Calculated properties

With r2SCAN, we obtain for CdZn3Se4 in P-4m2 (-0.75% biaxial strain in the (110) plane) (remark: without LO-TO splitting) an ω_max(Γ) of 231 cm^-1.